| Crystal | Case | Method | Remark | Energy barrier to migration with the cell volume changed hydrostatically by -1.5% [eV] | Energy barrier to migration with the cell volume changed hydrostatically by +1.5% [eV] | Migration energy at -2% biaxial strain in the (001) plane [eV] | Migration energy at +2% biaxial strain in the (001) plane [eV] | Migration energy at -1% strain under uniaxial stress along [100], most favorable orientation [eV] | Migration energy at +1% strain under uniaxial stress along [100], most favorable orientation [eV] |
|---|---|---|---|---|---|---|---|---|---|
| anatase (titania) | $\mathrm{Ni_{i}}$ migration, path: the lowest for long-range travel, charge +2 | r2SCAN meta-GGA | a rival form or path lies close; the supercell may bias an open shell's anisotropy; not checked against measurements | 0.672 | 0.616 | 0.516 | 0.768 | 0.565 | 0.620 |